H2O adsorbed on a full inhibitor layer of trimethoxy(phenyl)silane (bound by SiPh(OMe)3 + H* → SiC8H11O2* + CH4O; 2.5 per nm²) on non-crystalline HfO2 with 6.7 surface OH groups per square nanometer (cell footprint 1.19 nm²) was studied in transition-state theory on optB88-vdW//r²SCAN+rVV10 (remark: r2SCAN+rVV10 missed its lab check on layers' densities and losses; one patch of a glass that a learned potential made), where its Arrhenius Ea for molecular desorption at 250 °C equals 0.53 eV, its base-10 logarithm of the rate constant for desorption of the intact molecule in s⁻¹ at 150 °C equals 10.1, its base-10 logarithm of the rate constant for desorption of the intact molecule in s⁻¹ at 250 °C equals 11.4, its base-10 logarithm of the rate constant for desorption of the intact molecule in s⁻¹ at 350 °C equals 12.2 and its base-10 logarithm of the rate constant for desorption of the intact molecule in s⁻¹ at 450 °C equals 12.8.
The reaction Ta(NtBu)(NMe2)3 → C10H26N4Ta* + H* (by C-H scission; Ta(NtBu)(NMe2)3 = (tert-butylimido)tris(dimethylamido)tantalum) at a full inhibitor layer of butanethiol (bound by BuSH → C4H9S* + ½ H2; 6.1 per nm²) on bare W(110) (1.48 nm² cell, gas at 10 Pa) was studied in transition-state theory on r²SCAN+rVV10 (remark: not checked against measurements; from a constrained structure, not a true saddle; with estimated vibrations), where its Arrhenius activation energy of the surface reaction starting from the adsorbed state at 250 °C equals 6.41 eV, its log10(A / s⁻¹) for the reaction from the adsorbed state at 250 °C equals 9.1, its log k (base 10, k in s⁻¹) for the surface reaction from the adsorbed state at 250 °C equals -52.6 and its log10 of the reaction probability per surface collision at 250 °C equals -67.8.
Within rev-vdW-DF2//r²SCAN+rVV10, MoCl5 adsorbed on a full inhibitor layer of 1-octanethiol (bound by OctSH → C8H17S* + ½ H2; 5.6 per nm²), less one molecule per cell, on TiN (100), bare (cell footprint 1.78 nm²) (remark: not checked against measurements; the adsorbed precursor is ionized, so this holds only at about one per cell; the reference layer relaxed to a lower form) is found to have an adsorption energy for molecular (undissociated) adsorption, negative if favorable of -0.92 eV.
The reaction RuCpEt(CO)2 → Ru(C5H5)Et(CO)* + CO (RuCpEt(CO)2 = dicarbonyl(cyclopentadienyl)(ethyl)ruthenium) at a full inhibitor layer of acetic acid (bound by AcOH + OH* → C2H3O2* + H2O; 3.4 per nm²) on non-crystalline SiO2 with 4.1 surface OH groups per square nanometer (A = 1.45 nm², P = 10 Pa) was studied in transition-state theory on r²SCAN+rVV10 (remark: not checked against measurements; one patch of a glass that a learned potential made; the separated products may be too high; the slab has a lower form; with estimated vibrations), where its Arrhenius-form activation energy for release of the gaseous product from the surface at 250 °C equals 0.23 eV, its log10(A_des / s⁻¹) for the gaseous product at 250 °C equals 14.3 and its log10 of the first-order rate constant for desorption of the gaseous product in s⁻¹ at 250 °C equals 12.1.
Within transition-state theory on rev-vdW-DF2//r²SCAN+rVV10, bis(cyclopentadienyl)cobalt adsorbed on a full inhibitor layer of aniline (bound by aniline → C6H6N* + ½ H2; 1.9 per nm²), less one molecule per cell, on clean ruthenium (0001) surface (A = 1.57 nm², P = 10 Pa) (remark: not checked against measurements; with estimated vibrations) is found to have a log10(θ) at adsorption-desorption equilibrium for the intact molecule, 250 °C, reactions ignored of -0.7.
Within transition-state theory on r²SCAN+rVV10, bis(acetylacetonato)dicarbonylruthenium adsorbed on a full inhibitor layer of aniline (bound by aniline → C6H6N* + ½ H2; 5.4 per nm²) on bare Cu(111) (1.48 nm² cell, gas at 10 Pa) (remark: not checked against measurements; with estimated vibrations) is found to have a log10(θ) at adsorption-desorption equilibrium for the intact molecule, 250 °C, reactions ignored of -10.6.